DFT results

## C$_{5}$H$_{13}$KN$_{2}$O$_{9}$P$_{2}$ [P-1, #2]
r2SCAN+rVV10 results
mean Bader charge on potassium atoms: 0.89 e
mean Bader charge on carbon atoms: 0.33 e
mean Bader charge on phosphorus atoms: 3.63 e
mean Bader charge on oxygen atoms: -1.43 e
mean Bader charge on nitrogen atoms: -1.35 e
mean Bader charge on hydrogen atoms: 0.44 e

## ordered Ga$_{0.5}$Al$_{1.5}$O$_{3}$ [P-1, #2]
r²SCAN results
mean Bader charge on gallium atoms: 1.95 e
mean Bader charge on aluminum atoms: 2.58 e
mean Bader charge on oxygen atoms: -1.62 e

## LaMnRu [Imma]
r²SCAN results
mean Bader charge on lanthanum atoms: 1.07 e
mean Bader charge on manganese atoms: 0.17 e
mean Bader charge on ruthenium atoms: -1.24 e

## La6Sn2TeSe3 [C2/m]
r2SCAN+rVV10 results
mean Bader charge on lanthanum atoms: 1.54 e
mean Bader charge on tin atoms: -1.77 e
mean Bader charge on tellurium atoms: -1.38 e
mean Bader charge on selenium atoms: -1.45 e